DFT results

| Compound | System | Functional | Remark | TS energy shift, covered minus clean surface, gas-referenced [eV] |
|---|---|---|---|---|
| the reaction Ru(C6H6)(chd)* → Ru(C6H6)* + chd* on Ru(0001) precovered with 7.5 H per nm² | 1.59 nm² cell, chd: 1,3-cyclohexadiene | RPBE//rev-vdW-DF2 | the clean surface's value is doubtful; only an estimate, as no saddle converged; it binds differently on the clean surface | 1.91 |